First-principles data

Calculations on Rb2Ag2ThO4 in C2/m with r²SCAN yield a hole mass (harmonic mean over directions) of 1.846 m_e.
With r2SCAN+D3(BJ), we obtain for NaAgGe2H6 in Pm a hole mass (harmonic mean over directions) of 0.975 m_e.